Calculated properties

* Mn2Ru2Rh2SiGe in P-4m2: r2SCAN (remark: doubtful: it includes the strain energy of another functional's geometry) energy of mixing from MnRuRhGe and MnRuRhSi in the F-43m structure 0.576 meV/atom